Computed values

baddeleyite-type niobium(V) oxynitride, at T = 600 K
functional: r²SCAN
percentage ratio of third-order to harmonic forces under classical thermal sampling: 16
percent 4-phonon contribution to τ⁻¹ of heat-carrying phonons: 5
coherences' conductivity κ_C as a percentage of total lattice thermal conductivity: 8

AlCuSeS in Cc, at T = 600 K
functional: r²SCAN
percentage ratio of third-order to harmonic forces under classical thermal sampling: 28
percent 4-phonon contribution to τ⁻¹ of heat-carrying phonons: 20
coherences' conductivity κ_C as a percentage of total lattice thermal conductivity: 7

MnSr₃As₃ in Pnma, at T = 300 K
functional: r2SCAN+rVV10
percentage ratio of third-order to harmonic forces under classical thermal sampling: 20
percent 4-phonon contribution to τ⁻¹ of heat-carrying phonons: 7
coherences' conductivity κ_C as a percentage of total lattice thermal conductivity: 11

CaSc2VO6 in P1, at 300 K
functional: r2SCAN+U
percentage ratio of third-order to harmonic forces under classical thermal sampling: 15
percent 4-phonon contribution to τ⁻¹ of heat-carrying phonons: 4
coherences' conductivity κ_C as a percentage of total lattice thermal conductivity: 10

ScGdBr₆ in C2, at T = 300 K
functional: r2SCAN+rVV10
percentage ratio of third-order to harmonic forces under classical thermal sampling: 21
percent 4-phonon contribution to τ⁻¹ of heat-carrying phonons: 19
coherences' conductivity κ_C as a percentage of total lattice thermal conductivity: 12

PbRa₂O₄ in I4/mmm, at T = 300 K
functional: r²SCAN
percentage ratio of third-order to harmonic forces under classical thermal sampling: 18
percent 4-phonon contribution to τ⁻¹ of heat-carrying phonons: 15
coherences' conductivity κ_C as a percentage of total lattice thermal conductivity: 9

rock-salt CaSe in Fm-3m, at 600 K
functional: r2SCAN+rVV10
percentage ratio of third-order to harmonic forces under classical thermal sampling: 24
percent 4-phonon contribution to τ⁻¹ of heat-carrying phonons: 22
coherences' conductivity κ_C as a percentage of total lattice thermal conductivity: 1

Ca₂BN₂F in Pnma, at T = 300 K
functional: r²SCAN
percentage ratio of third-order to harmonic forces under classical thermal sampling: 17
percent 4-phonon contribution to τ⁻¹ of heat-carrying phonons: 11
coherences' conductivity κ_C as a percentage of total lattice thermal conductivity: 10

Nd₂SiO₅ (neodymium oxyorthosilicate) in P2₁/c, at T = 600 K
functional: r²SCAN
percentage ratio of third-order to harmonic forces under classical thermal sampling: 19
percent 4-phonon contribution to τ⁻¹ of heat-carrying phonons: 11
coherences' conductivity κ_C as a percentage of total lattice thermal conductivity: 33

La2OS2 in Cmc21, at 300 K
functional: r²SCAN
percentage ratio of third-order to harmonic forces under classical thermal sampling: 15
percent 4-phonon contribution to τ⁻¹ of heat-carrying phonons: 8
coherences' conductivity κ_C as a percentage of total lattice thermal conductivity: 9

HoOCl (holmium oxide chloride) in P4/nmm, at T = 600 K
functional: r²SCAN
percentage ratio of third-order to harmonic forces under classical thermal sampling: 19
percent 4-phonon contribution to τ⁻¹ of heat-carrying phonons: 18
coherences' conductivity κ_C as a percentage of total lattice thermal conductivity: 10

SrLu₂O₄ (strontium lutetium oxide) in Pnma, at T = 600 K
functional: r²SCAN
percentage ratio of third-order to harmonic forces under classical thermal sampling: 21
percent 4-phonon contribution to τ⁻¹ of heat-carrying phonons: 10
coherences' conductivity κ_C as a percentage of total lattice thermal conductivity: 17

Cs₂CeCl₆ (dicesium cerium hexachloride) in P-3m1, at T = 300 K
functional: r2SCAN+rVV10
percentage ratio of third-order to harmonic forces under classical thermal sampling: 25
percent 4-phonon contribution to τ⁻¹ of heat-carrying phonons: 21
coherences' conductivity κ_C as a percentage of total lattice thermal conductivity: 24

GaAl3Sb4 in P-43m, at 600 K
functional: r2SCAN+rVV10
percentage ratio of third-order to harmonic forces under classical thermal sampling: 24
percent 4-phonon contribution to τ⁻¹ of heat-carrying phonons: 28
coherences' conductivity κ_C as a percentage of total lattice thermal conductivity: 1

MgTi₂O₅ (magnesium dititanate) in C2/c, at T = 300 K
functional: r²SCAN
percentage ratio of third-order to harmonic forces under classical thermal sampling: 15
percent 4-phonon contribution to τ⁻¹ of heat-carrying phonons: 6
coherences' conductivity κ_C as a percentage of total lattice thermal conductivity: 11

SmOF (samarium oxide fluoride) in R-3m, at T = 300 K
functional: r²SCAN
percentage ratio of third-order to harmonic forces under classical thermal sampling: 16
percent 4-phonon contribution to τ⁻¹ of heat-carrying phonons: 5
coherences' conductivity κ_C as a percentage of total lattice thermal conductivity: 3

orthorhombic perovskite terbium scandate, at T = 300 K
functional: r²SCAN
percentage ratio of third-order to harmonic forces under classical thermal sampling: 14
percent 4-phonon contribution to τ⁻¹ of heat-carrying phonons: 15
coherences' conductivity κ_C as a percentage of total lattice thermal conductivity: 13

NiPSe₃ (nickel phosphorus triselenide) in C2/m, at T = 300 K
functional: r2SCAN+rVV10
percentage ratio of third-order to harmonic forces under classical thermal sampling: 16
percent 4-phonon contribution to τ⁻¹ of heat-carrying phonons: 6
coherences' conductivity κ_C as a percentage of total lattice thermal conductivity: 2

CaVP2O7 in P-1, at 600 K
functional: r2SCAN+U
percentage ratio of third-order to harmonic forces under classical thermal sampling: 19
percent 4-phonon contribution to τ⁻¹ of heat-carrying phonons: 23
coherences' conductivity κ_C as a percentage of total lattice thermal conductivity: 39

PtAgTeO₆ in C2/c, at T = 300 K
functional: r²SCAN
percentage ratio of third-order to harmonic forces under classical thermal sampling: 14
percent 4-phonon contribution to τ⁻¹ of heat-carrying phonons: 8
coherences' conductivity κ_C as a percentage of total lattice thermal conductivity: 2

Ta₂Ca₃O₈ in Cmce, at T = 300 K
functional: r²SCAN
percentage ratio of third-order to harmonic forces under classical thermal sampling: 16
percent 4-phonon contribution to τ⁻¹ of heat-carrying phonons: 4
coherences' conductivity κ_C as a percentage of total lattice thermal conductivity: 9

YPdAs in Pnma, at 600 K
functional: r²SCAN
percentage ratio of third-order to harmonic forces under classical thermal sampling: 26
percent 4-phonon contribution to τ⁻¹ of heat-carrying phonons: 18
coherences' conductivity κ_C as a percentage of total lattice thermal conductivity: 18

GaMgYS₄ in Imma, at T = 300 K
functional: r²SCAN
percentage ratio of third-order to harmonic forces under classical thermal sampling: 20
percent 4-phonon contribution to τ⁻¹ of heat-carrying phonons: 7
coherences' conductivity κ_C as a percentage of total lattice thermal conductivity: 5

NaI₃O₈ in P-4, at T = 300 K
functional: r²SCAN
percentage ratio of third-order to harmonic forces under classical thermal sampling: 16
percent 4-phonon contribution to τ⁻¹ of heat-carrying phonons: 15
coherences' conductivity κ_C as a percentage of total lattice thermal conductivity: 39